First-principles data

Calculations on GaAs (F-43m) with Ca on 3.12% of the Ga sites (6.9×10²⁰ cm⁻³) (periodic array of neutral dopants, at the undoped r2SCAN lattice, no spin-orbit coupling) with LAK on r2SCAN geometries (remark: not checked against measurements) yield a fraction of spectral weight remaining in the unfolded band at the Fermi surface (FS) of 68 %, a Ca character of the band at the Fermi surface of 4.2 % and a percentage contribution of the replaced atom to the undoped band at the Fermi level of 0.9 %.

Calculations on a nitrogen dangling bond with three Ga neighbours plus an added F atom, near the interface of SiO2 grown on the polar faces of GaN (1.1 Å into the GaN from interface 2, the N face, (000-1), of GaN against SiO2) with HISS (remark: one site in one model; the site was built around H, so may be tight; a lower structure may be missing; the passivant doesn't stay bonded at the defect; the defect moves or rebonds away from this site; not checked against measurements) yield an energy released on binding a free F atom, with the defect in charge state -1 both before and after of 1.82 eV and a F binding energy E_b (free-atom reference, positive if bound, E_F at the GaN CBM) of 3.22 eV.

With HSE06 on r2SCAN geometries, we obtain for an O atom (bonded to 2 In and 1 Ga; 2.90 Å from the defect) at an O vacancy holding one H (charge -1; as H on metal; the missing O was bonded to 1 In and 2 Ga; nearest metals In at 1.8 Å, Ga at 1.8 Å, Ga at 2.4 Å, Zn at 2.8 Å and In at 2.9 Å) in non-crystalline In–Ga–Zn oxide with [In]:[Ga]:[Zn] = 2:3:1 (remark: such values missed their lab check; a learned potential made the glass; metals trap two of the electrons, and in HSE06 such forms are almost never as stable as charge +1) a C_Q (e²qQ/h) of ¹⁷O of 5.73 MHz.

With DFT-HSE06, we obtain for an Ir interstitial defect (Ir_i) in α-Al2O3 (charge +2, spin 1/2, about Ci symmetry, nucleus: Al with 6 O at 1.78 to 2.15 Å, 2.29 Å from the atom with the most spin, mean of 2 alike) an aluminum-27 nuclear quadrupole coupling eQV_zz/h of -4.37 MHz, a η_Q of 0.13, a N↑ − N↓ in the atom's Voronoi cell of -0.003 electrons, a site-projected net spin of s character (PAW sphere) of -0.001 electrons, a p contribution to the site's PAW-sphere spin magnetisation of -0.002 electrons and a d-projected spin magnetization within the atom's PAW sphere of -0.001 electrons.

With DFT-HSE06, we obtain for an Ir substitutional on Si (Ir_Si) in alpha-quartz SiO2 (space group P3_221, no. 154) (charge -1, spin 1, about C2 symmetry, nucleus: O with 1 Si at 1.60 Å and 1 Ir at 1.95 Å, 1.95 Å from the atom with the most spin, mean of 2 alike) an isotropic part of the ¹⁷O hyperfine tensor of -5.38 MHz, an anisotropic ¹⁷O hyperfine coupling constant b (A∥ = a + 2b) of -10.6 MHz, a ¹⁷O NQCC of -4.96 MHz, a η_Q of 0.72, a N↑ − N↓ in the atom's Voronoi cell of 0.118 electrons and a site-projected net spin of s character (PAW sphere) of 0.002 electrons.

Calculations on a Ga–O defect pair (Ga_Si–O_i) in 4H-SiC (4H polytype, charge 0, spin 1/2, on the quasi-cubic site of Si, about Cs symmetry, nucleus: C with 3 Si at 1.86 to 1.88 Å and 1 Ga at 1.96 Å, 3.11 Å from the atom with the most spin) with r2SCAN on HSE06 geometries yield a N↑ − N↓ in the atom's Voronoi cell of 0.049 electrons.

With r2SCAN+rVV10, we obtain for the reaction Sb(CH3)3(g) → Sb(CH3)2* + CH3* (dissociative adsorption) at neighbouring atoms of two dimers in one row (bare Si and bare Si) on otherwise H-terminated Si(001)-(2×1) (2.36 nm² cell) (remark: not checked against measurements) an adsorption energy before reaction (negative if bound) of -1.42 eV and a reaction energy from separated reactants to product of -3.02 eV.

With DD-r2SCAN + one-dimensional multiphonon theory with HSE06 coupling, we obtain for Sb on Ga's site in zinc-blende GaAs (space group F-43m) (net spin 1 μB at charge +1 and 0 μB at charge 0) (remark: such values missed their lab check badly, and real capture can be far faster) a direct MPE electron capture cross section at 300 K (initial charge +1) of 5.6e-14 cm².

Calculations on interstitial F in the Σ5 (310)[001] symmetric tilt GB of CaF2-structured CoSi2 (one solute atom per 0.89 nm²) with RPBE (remark: not checked against measurements) yield a segregation energy from its most stable form, which pushes one Co off its site into an interstice, in bulk CoSi2 (negative if bound) (most stable site) of -1.36 eV.

With HSE06-D3(BJ)//r2SCAN+rVV10, we obtain for the etch step *Ga + *OH + HI(g) → *Ga-I + H2O(g) (HI turning OH into H2O) on β-Ga2O3(010) covered by 5.8 terminal OH and 5.8 bridging OH groups per nm² (1.37 nm² cell) (remark: not checked against measurements; a barrierless path may exist; a better way to the gas may need less; a higher saddle may lie on the way; the saddle covers only a later part of the step) an overall energy barrier (largest increase from any state to a subsequent one, including desorption) of 1.25 eV.

Calculations on an Al atom (bonded to O and 2 C, and to O of the surface) of intact adsorbed AlMe2(OiPr) on HfO2(001) (monoclinic, clean surface) (coverage 0.95 per nm²) with PBEsol ΔSCF on r2SCAN+rVV10 geometries (remark: its lab check passed, but had no case like this; the surface is metastable, as it has a lower form; its calibration, in a metal, may not carry over; at best metastable, as a reacted form is lower; a bond of the surface opens) yield an Al 2p3/2 binding energy (referenced to the vacuum level of the adsorbate-free surface, calibrated to one measured line) of 78.35 eV.

With r2SCAN + Landauer transport, we obtain for the Co-doped Σ3 (112)[1-10] symmetric tilt grain boundary of fcc Ir (substituting for Ir, 5.52 solute atoms per nm²) (remark: this method missed its lab check on pure metals' clean boundaries; the functionals differ widely on the added resistance; what a magnetic solute adds depends strongly on the functional; may not be converged) a RA_↑ of 1.60 fΩ m² and a spin-resolved specific resistance (spin down) of 1.48 fΩ m².

With DFT-r2SCAN, we obtain for Hf solute at the Σ13 (510)/[001] symmetrical tilt grain boundary of bcc Mo (substituting for Mo 1.3 Å from the boundary plane, one solute atom per 0.76 nm²) (remark: this method missed its lab check) an E_seg vs. substitutional solute in bulk Mo (E_seg < 0: segregation favored) of 0.24 eV.

Calculations on an ordered monolayer of the alcohol C10H5F17O (R-OH → RO* + ½ H2, R = 1H,1H,2H,2H-perfluorodecyl) on pristine (100) facet of Cu (3.16 molecules per nm², 1 per cell) with BEEF-vdW on rev-vdW-DF2 geometries (remark: this kind of calculation missed its lab check; such changes were mostly too negative) yield a work-function modification Δϕ due to the coating of 0.64 eV.

With rev-vdW-DF2//r2SCAN+rVV10, we obtain for a neutral Bi atom on Ge's site in clean Ge(001)-(2×1) (1.28 nm² cell) (remark: r2SCAN+rVV10 missed its lab check; includes a rearrangement of the surface) an E_seg(9→1), top layer, negative = favourable of -1.67 eV.

Calculations on HfO2 in the tetragonal P42/nmc phase with 6.25% barium and 6.25% tungsten substitution on the cation sublattice (stress-free, one quasi-random Hf28Ba2W2O64 cell) with DFT-PBEsol (remark: the same calculation in r2SCAN+rVV10 missed its lab check; the tetragonal cell is distorted, and is tetragonal only on average) yield an average low-frequency dielectric constant at constant strain of 37.2, a smallest principal value of ε_r^S (static) of 24.8, a second-largest principal static permittivity at constant strain of 38.5 and a greatest principal value of the static relative permittivity tensor at zero strain change of 48.3.

Calculations on the CH3CCHC* → CH2CCHC* + H* step on a θ-CuAl2(101) slab with mixed Al/Cu termination with harmonic transition-state theory on rev-vdW-DF2 (remark: this method missed its lab check on barriers) yield a log10(k_f/s⁻¹) at 200 °C of -1.5, a log10(k_f/s⁻¹) at 300 °C of 1.0, a log10(k_f/s⁻¹) at 400 °C of 2.8 and a log10 of the backward rate constant in site⁻¹ s⁻¹ at 300 °C and unit coverages of 6.3.

Calculations on a Ta interstitial defect (Ta_i) in BN (space group F-43m, no. 216) (in the lowest form on its migration path) with DFT-PBEsol (remark: not checked against measurements) yield a relaxation volume ΔV_rel of the +2 charge state, Fermi energy at the valence band edge of 25.3 Å^3 and a relaxation volume ΔV_rel of the +2 charge state, Fermi energy at the conduction band edge of 26.2 Å^3.

With transition-state theory with Eckart tunneling on PW6B95-D3(BJ)//ωB97X-D3(BJ), we obtain for WOCl4 + HF → W(OH)Cl4F (addition, gas phase) (remark: not checked against measurements; may be far slower at low pressure) a log10(k_∞/cm³ molecule⁻¹ s⁻¹) at 100 °C of -23.8, a log10(k_∞/cm³ molecule⁻¹ s⁻¹) at 200 °C of -21.6, a log10(k_∞/cm³ molecule⁻¹ s⁻¹) at 300 °C of -20.1 and a log10(k_∞/cm³ molecule⁻¹ s⁻¹) at 400 °C of -19.0.

With ωB97M-V/C-PCM//B3LYP-D4, we obtain for the aqueous-phase F⁻ attack that cleaves the Si–N bond of the SiN_x model cluster Si(NH2)2(OH)-NHSiH3 (1 further explicit water, etchant at 1 mol/L, associative path) (remark: this method missed its lab check; with so few waters the barrier may be far off; ωB97M-V's Si-N barriers are far below those from measured etch rates) a Gibbs free energy of activation ΔG‡ at 25 °C for the greatest climb from the reactants or any previously reached minimum of 57.2 kJ mol⁻¹ and a log10 of the reaction rate per bond in 1/s from the Eyring equation at 25 °C with 1 M etchant of 2.8.

With r2SCAN+rVV10, we obtain for a superlattice of alternating (001) layers of perovskite BaTiO3 and BaSnO3 (1 and 1 cation planes in turn, stress-free, space group Amm2) (remark: not checked against measurements) a largest O displacement magnitude u_max from ideal positions of 0.07 Å.

With r2SCAN molecular dynamics, we obtain for the S recoil in MoS2 (2H polytype, bonded to 3 Mo, 150-atom cell at 0 K, at r2SCAN+rVV10's lattice, kicked along [-1 0.04 0.96 0.42], 4° from pointing at a bonded neighbour, on a line that passes 0.2 Å from the Mo atom 2.4 Å ahead, one trajectory after a recoil of 24.8 eV) a final N_vac(Mo) of 0.00, a final N_vac(S) of 1, a total number of atoms left in interstitial, off-lattice or antisite positions of 1, a number of replacement atoms (excluding antisites) of 0.00 and a final displacement of the primary knock-on atom of 5.6 Å.

With HSE06 on r2SCAN geometries, we obtain for an O atom (bonded to 1 In, 1 Ga and 1 Zn; to 2 In, 1 Ga and 1 Zn without the defect; 3.43 Å from the defect) at an O vacancy with one H 4.4 Å away (charge -1; as H on metal; the missing O was bonded to 3 In; the metals nearest to the vacant site are In at 1.5 Å, In at 2.2 Å, Ga at 2.5 Å, In at 2.7 Å and In at 3.5 Å) in amorphous In-Ga-Zn oxide (In:Ga:Zn = 3:1:2) (remark: such values missed their lab check; a learned potential made the glass; it may ionize in a larger cell; metals trap two of the electrons, and in HSE06 such forms are almost never as stable as charge +1; includes a lasting rearrangement of the glass) a C_Q (e²qQ/h) of ¹⁷O of 5.53 MHz.

With LC-ωPBE-D3(BJ)/SMD//B3LYP-D4, we obtain for the aqueous cleavage of the Si-C bond of Si(OH)F2-CH2SiH3 (a cluster model of SiC or SiCO) by water (helped by ethylenediamine) (3 further explicit waters, etchant at 1 mol/L, associative path) (remark: this method missed its lab check) a reactant-complex free energy at 25 °C, referenced to the free reactants of -12.2 kJ mol⁻¹, a ΔG‡(TS1) vs. separated reactants (Si–O formation + H transfer, 25 °C) of 46.4 kJ mol⁻¹, a Gibbs free energy change for forming the intermediate adduct from the separated reactants at 25 °C of -15.0 kJ mol⁻¹, a TS2 free energy relative to the reactants at infinite separation (Si-C breaking, transfer of 2 H, T = 25 °C) of 123.0 kJ mol⁻¹ and a ΔG of the product complex vs. separated reactants (25 °C) of -88.1 kJ mol⁻¹.

Calculations on one impact of a neutral 75 eV Ar atom on pristine tungsten (110) surface (incident along the normal, aimed at a point 0.1 Å from the highest W atom, on a line that passes 0.10 Å from W at the top and 1.48 Å from W 2.1 Å below the top, slab at 0 K) with RPBE on r2SCAN geometries (remark: not checked against measurements; a longer run might end differently; one trajectory, not a mean) yield a residual energy change ΔE (relaxed slab and departed species at rest minus unperturbed slab and free projectile) of 4.08 eV.

Calculations on a Hf atom (bonded to 6 O at 2.01 to 2.23 Å and 1 Pt at 3.43 Å; 2.2 Å from the defect's centre; 2.6 Å into the monoclinic HfO2(010) from the electrode's outer plane) at an O vacancy (4.1 Å into the monoclinic HfO2(010) from the electrode's outer plane) in a stack of monoclinic HfO2(010) between Pt(111) electrodes with LAK ΔSCF on r2SCAN geometries (remark: atoms' shifts narrowly missed their lab check; one small model of the interface; atoms move off their sites; the defect has rebonded away from its first site; the shift's zero is unsure by a few tenths of an eV; the frozen core made Hf's shifts 21% too large in test molecules) yield a ΔBE(Hf 4f) vs. the defect-free m-HfO2(010) mean at 3–5.5 Å from the metal of -0.25 eV.

Calculations on a single Fe adatom on TiN(111), with a full layer of O in the places of the next N with RPBE (remark: the same calculation in r2SCAN+rVV10 missed its lab check on metal adatoms; an idealized termination) yield an adsorption energy relative to the free atom (negative = bound) of -2.305 eV.

Calculations on interstitial Re in IrSi (space group Pnma) with optB86b-vdW on r2SCAN geometries (remark: not checked against measurements) yield a solution energy of Re relative to bulk Re of 2.77 eV.

With r2SCAN+rVV10, we obtain for one He atom in WO3 in the amorphous state (at one cell's lowest site, centred 3.6 Å from the nearest atom of the undisturbed glass, closest contact He to O 3.58 Å, at rest) (remark: a learned potential made the glass; bonds of the glass change; its cells are open ones, with large voids; counted from a lower form of the glass) a He Bader charge of 0.00 e, a maximum atomic displacement of the glass of 0.47 Å and a strain energy stored in the glass of 0.00 eV.

Calculations on a Ni substitutional on Ti (Ni_Ti) in anatase TiO2 (space group I4_1/amd, no. 141) (net spin 2 μB at charge +2 and 1 μB at charge +1) with HISS (remark: the same atoms are lower as another defect; such values missed their lab check) yield a PL band width W(0 K) for electron capture by the +2 state of 0.56 eV.

With r2SCAN molecular dynamics, we obtain for the recoil ejection of H from the surface of Si0.5Ge0.5(100)-(2×1):H surface (initially one H per dimer atom) with HCl added at a coverage of 3.3 nm⁻² (kick along the outward normal to the H atom, which has 1 H-Ge bond to the surface and lies 2.10 Å below the highest atom, 1.22 nm² cell at 0 K, one trajectory after a recoil of 3.337 eV) a hydrogen height increase Δh at 2.26 fs of 0.53 Å, a hydrogen height increase Δh at 5.26 fs of 1.05 Å, a hydrogen height increase Δh at 9.77 fs of 1.56 Å, a hydrogen height increase Δh at 16.15 fs of 2.05 Å and a hydrogen height increase Δh at 24.37 fs of 2.52 Å.

Calculations on F on O's site in amorphous Ga-Zn oxide (Ga:Zn = 1:1) (at an O site originally bonded to Ga at 1.85 Å, Ga at 1.86 Å, Ga at 1.87 Å, Fermi level at the conduction band minimum, against ½F2 and ½O2) with DD-PBE0 (remark: a learned potential made the glass; not checked against measurements; one site in one model; the ion has left its site, so it's more like an interstitial near a neutral vacancy; includes a lasting rearrangement of the glass) yield an E^f (q = -1) of 0.02 eV.